Simulation summary

Compound	Symmetry	Theory	Remark	Result
chromium(II) orthosilicate	Fddd, no. 70	r2SCAN+U	-	phonon cut-off frequency ν_max 1014 cm⁻¹; highest LO phonon frequency at Γ 1004 cm⁻¹; average phonon frequency 431 cm⁻¹; ΘD from the first moment of the phonon DOS 826 K; largest phonon band gap 273 cm⁻¹; ZPE 80.1 meV/atom
Ba2SnSb2	Cmc2_1, no. 36	r2SCAN+rVV10	may be too low, without LO-TO splitting	phonon cut-off frequency ν_max 166 cm⁻¹
Tl2PbHfS4	C2/c, no. 15	r2SCAN+rVV10	-	phonon cut-off frequency ν_max 326 cm⁻¹; average phonon frequency 138 cm⁻¹; ΘD from the first moment of the phonon DOS 265 K; largest phonon band gap 25 cm⁻¹; ZPE 25.7 meV/atom; specific heat cv at 298 K 0.206 J/(g K)
wurtzite-stannite copper cadmium germanium sulfide	-	r²SCAN	-	phonon cut-off frequency ν_max 396 cm⁻¹; highest LO phonon frequency at Γ 396 cm⁻¹; average phonon frequency 200 cm⁻¹; ΘD from the first moment of the phonon DOS 384 K; largest phonon band gap 64 cm⁻¹; ZPE 37.2 meV/atom
AgPt(SO4)2	C2/m, no. 12	r²SCAN	-	phonon cut-off frequency ν_max 1298 cm⁻¹
BaAg2S2	I4/mmm, no. 139	r²SCAN	-	phonon cut-off frequency ν_max 266 cm⁻¹; average phonon frequency 118 cm⁻¹; ΘD from the first moment of the phonon DOS 226 K; largest phonon band gap 0 cm⁻¹; ZPE 21.9 meV/atom; specific heat cv at 298 K 0.289 J/(g K)
L12 hafnium trialuminide	-	r²SCAN	-	phonon cut-off frequency ν_max 345 cm⁻¹; average phonon frequency 228 cm⁻¹; ΘD from the first moment of the phonon DOS 437 K; largest phonon band gap 23 cm⁻¹; ZPE 42.4 meV/atom; specific heat cv at 298 K 0.344 J/(g K)
C7H7MnN7O	Cc, no. 9	r2SCAN+rVV10	-	phonon cut-off frequency ν_max 3221 cm⁻¹; average phonon frequency 984 cm⁻¹; ΘD from the first moment of the phonon DOS 1887 K; largest phonon band gap 844 cm⁻¹; ZPE 182.9 meV/atom; specific heat cv at 298 K 0.999 J/(g K)